1. Pb3CdTe4 (#166): HSE06 hybrid DFT lattice constant a 4.532 Å, lattice constant c 44.30 Å, density 7.866 g/cm³, mean distance to the nearest neighbour 3.178 Å, shortest distance from Pb to its first shell of neighbours 3.235 Å, longest distance from Pb to its first shell of neighbours 3.259 Å
2. Zn3InAlSe6 (#146): HSE06 hybrid DFT lattice constant a 6.973 Å, lattice constant c 19.66 Å, density 4.885 g/cm³, mean distance to the nearest neighbour 2.429 Å
3. In4NP2As (#25): r2SCAN meta-GGA lattice constant a 4.041 Å, lattice constant b 8.179 Å, lattice constant c 5.659 Å, density 5.417 g/cm³, mean distance to the nearest neighbour 2.379 Å
4. Cr5Ir (#123), +3% (001) biaxial strain: DFT (PBEsol) (remark: doubtful) lattice constant a 2.901 Å, lattice constant c 8.606 Å, density 10.37 g/cm³, mean distance to the nearest neighbour 2.462 Å, shortest distance from Cr to its first shell of neighbours 2.419 Å, longest distance from Cr to its first shell of neighbours 2.901 Å